Simulation summary

a bilayer of H-WSTe (S-W-Te from the bottom) on WSe2 sliding from AbA BaB to AbA CbC stacking, sites lettered from the bottom, anions in capitals, strained to a common lattice
functional: rev-vdW-DF2
remark: not checked against measurements
lattice parameter: 3.322 Å
change in the electrostatic potential step (top vacuum minus bottom vacuum): -36.8 mV
switchable 2D polarization (half the absolute change in out-of-plane dipole moment per unit area): 0.163 pC/m

a parallel bilayer of InSe sliding from AbbA BccB to AbbA CaaC stacking, at -2% biaxial strain, sites lettered from the bottom, anions in capitals
functional: r2SCAN+rVV10
remark: not checked against measurements
lattice constant (fixed at the monolayer value under this strain): 3.925 Å
change in the electrostatic potential step (top vacuum minus bottom vacuum): 13.0 mV
switchable 2D polarization (half the absolute change in out-of-plane dipole moment per unit area): 0.058 pC/m
interlayer binding energy: 14.89 meV Å⁻²
sliding barrier ΔE: 16.41 meV per unit cell
lateral sliding barrier divided by the in-plane cell area: 1.230 meV Å⁻²

a bilayer of α-In2Se3 (fourfold side up) on α-In2Se3 (fourfold side down) sliding from AbBcA BaCcB to AbBcA CbAaC stacking, at +1% biaxial strain, sites lettered from the bottom, anions in capitals
functional: r2SCAN+rVV10
remark: not checked against measurements
lattice constant (fixed at the monolayer value under this strain): 4.068 Å
magnitude of the electrostatic potential step across a lone α-In2Se3 layer on this lattice: 1.345 V
change in the electrostatic potential step (top vacuum minus bottom vacuum): -35.0 mV
switchable 2D polarization (half the absolute change in out-of-plane dipole moment per unit area): 0.155 pC/m
interlayer binding energy: 16.14 meV Å⁻²
critical shear stress for interlayer sliding: 352 MPa

antiparallel bilayer of PtS2 on H-MoTe2 sliding from AbA BaC to AbA CbA stacking, site letters run upward, cations lowercase and anions uppercase, layers constrained to equal in-plane lattice constants
functional: DFT-LDA
remark: not checked against measurements
lattice parameter: 3.491 Å
change in the electrostatic potential step (top vacuum minus bottom vacuum): -112.9 mV
switchable 2D polarization (half the absolute change in out-of-plane dipole moment per unit area): 0.500 pC/m
activation energy for sliding away from AbA BaC stacking: 33.06 meV per unit cell
energy barrier per unit area for sliding out of AbA BaC stacking: 3.131 meV Å⁻²
sliding barrier (out of AbA CbA stacking): 21.12 meV per unit cell

a 5-layer stack of BN in Ab Ca Ab Ca Ab stacking, sites lettered from the bottom, anions in capitals
functional: rev-vdW-DF2
remark: not checked against measurements
lattice constant (fixed at the monolayer value): 2.509 Å
interlayer adhesion energy per interface: 21.33 meV Å⁻²
dipole potential step (upper vacuum relative to lower vacuum): 0.0 mV
OOP 2D polarization (positive when pointing up): 0.000 pC/m

AbA BcB CaC AbA BcB CaC AbA polytype of 7-layer WSe2, atomic planes listed from the bottom, A/B/C for anions and a/b/c for cations
functional: rev-vdW-DF2
remark: not checked against measurements
lattice constant (fixed at the monolayer value): 3.299 Å
interlayer adhesion energy per interface: 22.51 meV Å⁻²
dipole potential step (upper vacuum relative to lower vacuum): -323.4 mV
OOP 2D polarization (positive when pointing up): -2.863 pC/m

trilayer MoSe2–WSe2–WSe2 stacked AbA–BaB–AcA from the bottom up, site letters run upward, cations lowercase and anions uppercase, layers constrained to equal in-plane lattice constants
functional: DFT-LDA
remark: not checked against measurements
lattice parameter: 3.250 Å
dipole potential step (upper vacuum relative to lower vacuum): -20.2 mV
OOP 2D polarization (positive when pointing up): -0.179 pC/m

0°-aligned WS2 bilayer undergoing interlayer slip from AbA-BcB to AbA-CaC stacking, with +2% biaxial strain applied, stacking notation starts at the bottom, capitals mark anions
functional: r2SCAN+rVV10
remark: not checked against measurements
lattice constant (fixed at the monolayer value under this strain): 3.237 Å
change in the electrostatic potential step (top vacuum minus bottom vacuum): 118.1 mV
switchable 2D polarization (half the absolute change in out-of-plane dipole moment per unit area): 0.523 pC/m
interlayer binding energy: 20.99 meV Å⁻²
sliding barrier ΔE: 14.93 meV per unit cell
lateral sliding barrier divided by the in-plane cell area: 1.645 meV Å⁻²

4-layer stack of H-MoTe2 in AbA BcB AbA BaB stacking, atomic planes listed from the bottom, A/B/C for anions and a/b/c for cations
functional: optB86b-vdW
remark: not checked against measurements
lattice constant (fixed at the monolayer value): 3.518 Å
interlayer adhesion energy per interface: 25.30 meV Å⁻²
dipole potential step (upper vacuum relative to lower vacuum): -0.3 mV
OOP 2D polarization (positive when pointing up): -0.003 pC/m

bilayer of MoSSe (S-Mo-Se from the bottom) on MoSSe (Se-Mo-S from the bottom) sliding from AbA BcB to AbA CaC stacking, atomic planes listed from the bottom, A/B/C for anions and a/b/c for cations
functional: r2SCAN+rVV10
remark: not checked against measurements
lattice constant (fixed at the monolayer value): 3.236 Å
magnitude of the electrostatic potential step across a lone MoSSe layer on this lattice: 0.741 V
change in the electrostatic potential step (top vacuum minus bottom vacuum): 132.2 mV
switchable 2D polarization (half the absolute change in out-of-plane dipole moment per unit area): 0.585 pC/m
interlayer binding energy: 21.63 meV Å⁻²
sliding barrier ΔE: 15.84 meV per unit cell

a stack of α-In2Se3-type Ga2Se3 (fourfold side down), α-In2Se3-type Ga2Se3 (fourfold side up) and α-In2Se3-type Ga2Se3 (fourfold side down) (bottom to top) in AbBcA BaCcB CaAbC stacking, sites lettered from the bottom, anions in capitals
functional: rev-vdW-DF2
remark: not checked against measurements
lattice constant (fixed at the monolayer value): 3.808 Å
interlayer adhesion energy per interface: 16.70 meV Å⁻²
dipole potential step (upper vacuum relative to lower vacuum): -1074.0 mV
OOP 2D polarization (positive when pointing up): -9.509 pC/m

vertical stack of 4 MoS2 monolayers arranged as AbA CaC AbA BaB, atomic planes listed from the bottom, A/B/C for anions and a/b/c for cations
functional: optB86b-vdW
remark: not checked against measurements
lattice constant (fixed at the monolayer value): 3.161 Å
interlayer adhesion energy per interface: 25.25 meV Å⁻²
dipole potential step (upper vacuum relative to lower vacuum): -0.2 mV
OOP 2D polarization (positive when pointing up): -0.002 pC/m

antiparallel-stacked SnS2 bilayer (interlayer sliding, AbC AcB → AbC BaC), atomic planes listed from the bottom, A/B/C for anions and a/b/c for cations
functional: optB86b-vdW
remark: not checked against measurements
lattice constant (fixed at the monolayer value): 3.669 Å
change in the electrostatic potential step (top vacuum minus bottom vacuum): -35.1 mV
switchable 2D polarization (half the absolute change in out-of-plane dipole moment per unit area): 0.156 pC/m
2D elastic tensor component C11 of one layer: 73.3 N/m
2D elastic tensor component C12 of one layer: 17.4 N/m

0°-aligned MoSe2 bilayer undergoing interlayer slip from AbA-BcB to AbA-CaC stacking, compressed along the stacking direction at 4 GPa, stacking written bottom first, anions in caps
functional: rev-vdW-DF2
remark: not checked against measurements
lattice constant (fixed at the monolayer value): 3.294 Å
change in the electrostatic potential step (top vacuum minus bottom vacuum): 195.5 mV
switchable 2D polarization (half the absolute change in out-of-plane dipole moment per unit area): 0.866 pC/m
2D elastic tensor component C11 of one layer: 115.6 N/m
2D elastic tensor component C12 of one layer: 25.0 N/m

4-layer stack of GaS in AbbA BccB CaaC AbbA stacking, atomic planes listed from the bottom, A/B/C for anions and a/b/c for cations
functional: DFT-LDA
remark: not checked against measurements
lattice constant (fixed at the monolayer value): 3.532 Å
dipole potential step (upper vacuum relative to lower vacuum): -69.4 mV
OOP 2D polarization (positive when pointing up): -0.614 pC/m

a stack of MoS2, WS2 and MoS2 (bottom to top) in AbA CaC AcA stacking, sites lettered from the bottom, anions in capitals, strained to a common lattice
functional: rev-vdW-DF2
remark: not checked against measurements
lattice parameter: 3.166 Å
interlayer adhesion energy per interface: 22.61 meV Å⁻²
dipole potential step (upper vacuum relative to lower vacuum): 62.7 mV
OOP 2D polarization (positive when pointing up): 0.555 pC/m

monolayer Ga2S3 in the α-In2Se3 structure, relaxed from an initially polar configuration at a biaxial strain of -2%, lower cations in fourfold and upper cations in sixfold coordination
functional: r2SCAN meta-GGA
remark: not checked against measurements
lattice parameter: 3.536 Å
geometric thickness (between the outermost planes of atomic centers): 5.97 Å
height of the middle anion above the metals' mean: 0.315 Å
OOP 2D polarization (positive when pointing up): -14.46 pC/m
electric potential of the vacuum above relative to the vacuum below: -1.634 V
mean in-plane 2D stress (positive if tensile): -3.47 N/m

antiparallel-stacked HfSe2 bilayer (interlayer sliding, AbC AcB → AbC BaC), compressed along the stacking direction at 1 GPa, stacking written bottom first, anions in caps
functional: r2SCAN+rVV10
remark: not checked against measurements
lattice constant (fixed at the monolayer value): 3.748 Å
change in the electrostatic potential step (top vacuum minus bottom vacuum): -141.2 mV
switchable 2D polarization (half the absolute change in out-of-plane dipole moment per unit area): 0.625 pC/m
sliding barrier ΔE: 19.22 meV per unit cell
lateral sliding barrier divided by the in-plane cell area: 1.579 meV Å⁻²
critical shear stress for interlayer sliding: 365 MPa

antiparallel-stacked HfS2 bilayer (interlayer sliding, AbC AcB → AbC BaC), atomic planes listed from the bottom, A/B/C for anions and a/b/c for cations
functional: r2SCAN+rVV10
lattice constant (fixed at the monolayer value): 3.627 Å

3-layer stack of MoSi2N4 in AbBcBbA CaAbAaC AcCbCcA stacking, atomic planes listed from the bottom, A/B/C for anions and a/b/c for cations
functional: r2SCAN+rVV10
lattice constant (fixed at the monolayer value): 2.891 Å

antiparallel bilayer of WSi2N4 sliding from AbBcBbA BaAcAaB to AbBcBbA CbBaBbC stacking, atomic planes listed from the bottom, A/B/C for anions and a/b/c for cations
functional: rev-vdW-DF2
remark: not checked against measurements
lattice constant (fixed at the monolayer value): 2.909 Å

antiparallel bilayer of ZrS2 on GaSe sliding from AbbA BaC to AbbA CbA stacking, site letters run upward, cations lowercase and anions uppercase, layers constrained to equal in-plane lattice constants
functional: rev-vdW-DF2
remark: not checked against measurements
lattice parameter: 3.720 Å
change in the electrostatic potential step (top vacuum minus bottom vacuum): -5.8 mV
switchable 2D polarization (half the absolute change in out-of-plane dipole moment per unit area): 0.026 pC/m

a 3-layer stack of GaSe in AbbA CaaC AccA stacking, sites lettered from the bottom, anions in capitals
functional: r2SCAN+rVV10
lattice constant (fixed at the monolayer value): 3.751 Å

bilayer of GaSe-type In2SSe (S-In-In-Se from the bottom) on InSe sliding from AbbA BccB to AbbA CaaC stacking, site letters run upward, cations lowercase and anions uppercase, layers constrained to equal in-plane lattice constants
functional: DFT-LDA
remark: not checked against measurements
lattice parameter: 3.913 Å
change in the electrostatic potential step (top vacuum minus bottom vacuum): -16.7 mV
switchable 2D polarization (half the absolute change in out-of-plane dipole moment per unit area): 0.074 pC/m
sliding barrier (out of AbbA BccB stacking): 22.87 meV per unit cell
sliding barrier per area (out of AbbA BccB stacking): 1.725 meV/Å²
sliding barrier (out of AbbA CaaC stacking): 21.59 meV per unit cell